Computed values

Sc3IrGa2 [P4/mmm, No. 123] was studied in r²SCAN, where its computed energy gap including spin-orbit interaction equals 0.00 eV.